According to DD-PBE0 on HSE06 geometries, the Rhᵢ defect in Si (elemental silicon) (charge 0, spin 1/2, about C2v symmetry, nucleus: Si with 4 Si at 2.36 to 2.39 Å and 1 Rh at 2.73 Å, 2.73 Å from the atom with the most spin, mean of 4 alike) (remark: sensitive to the k-mesh) has a site spin magnetisation (Voronoi-cell integration) of 0.022 electrons. According to LC-ωPBE-D3(BJ)/SMD//B3LYP-D4, phosphorus–oxygen bond rupture in a cluster model of P2O5–SiO2 glass, PO(OH)₂-OPO(OH)₂, through acid hydrolysis with the H₃O⁺ ion in aqueous media (3 additional explicit H₂O, etchant at 1 mol L⁻¹, associative reaction path) (remark: this method missed its lab check; probably too high, as the hydronium must stay beside the bond) has a Gibbs free energy barrier at 25 °C (largest rise from the reactants or any preceding minimum) of 83.5 kJ/mol and a log10 of the Eyring rate constant per bond (s⁻¹) at 25 °C and 1 M etchant of -1.8. According to r²SCAN-D4//PBE0-D3(BJ), the gas-phase reaction [La(NH2)3]2 → 2 La(NH2)3 (remark: not checked against measurements) has a dissociation enthalpy at 298 K of 216.7 kJ/mol. According to r2SCAN, tetragonal LaRh₂Ge₂ [I4/mmm] (structure optimized with r2SCAN) has an a-axis ρ₀λ figure of merit in the constant-mean-free-path approximation of 22.7 ×10⁻¹⁶ Ω m², a ρλ along the c axis at constant λ of 10.8 ×10⁻¹⁶ Ω m² and a resistivity times electron mean free path (same λ for all states, from the directional mean of the conductivity) of 16.6 ×10⁻¹⁶ Ω m².